First-principles data

Within PET-OMAD-S (machine-learned potential), Zr2AsN (P4/mmm, tetragonal) (remark: doubtful: the cell and its end members may not have kept one structure) is found to have a mixing energy relative to ZrN and ZrAs in the Fm-3m structure of 533.5 meV atom⁻¹. Zr4AsN3 (Pm-3m) was studied in r²SCAN (remark: doubtful: the cell and its end members may not have kept one structure), where its mixing energy relative to ZrN and ZrAs in the Fm-3m structure equals 510.3 meV atom⁻¹.